Crystal; System; Method; Remark; Energy change on moving a substitutional solute atom from bulk WSi2 to the TaN fracture surface [eV]
Ru substituting for W at the coincidence interface of tetragonal WSi2(110) with Ta-terminated WC-type TaN(0001); one solute atom per 0.71 nm², matched at 4:9 surface cells, rotated by 0.2°, TaN strained by 3.1% and 2.3%; DFT-r2SCAN; "not checked against measurements; an idealized interface, with no sites tried inside the TaN; the host has moments that may be an artifact; the conductor would break within itself first"; 0.14